Calculated properties

PBE0 gives manganese tantalum oxide (Mn3Ta2O8) [I4_1/a] a computed smallest valence-to-conduction band separation at the same k-point of 4.61 eV.